Computed values

Within DFT-r2SCAN, InRh2Sn in No. 139 is found to have a reflectivity (450 nm) of 50 %, a reflectivity (550 nm) of 50 %, a reflectivity (633 nm) of 48 % and a reflectivity (650 nm) of 48 %.
CuGa2LaNi4 in No. 166 was studied in DFT-r2SCAN, where its reflectivity (450 nm) equals 52 %, its reflectivity (550 nm) equals 62 %, its reflectivity (633 nm) equals 63 % and its reflectivity (650 nm) equals 63 %.
Within DFT-r2SCAN, HfSiY in No. 129 is found to have a reflectivity (450 nm) of 48 %, a reflectivity (550 nm) of 47 %, a reflectivity (633 nm) of 45 % and a reflectivity (650 nm) of 44 %.
Within DFT-r2SCAN, LaNiSb in No. 187 is found to have a reflectivity (450 nm) of 34 %, a reflectivity (550 nm) of 40 %, a reflectivity (633 nm) of 39 % and a reflectivity (650 nm) of 40 %.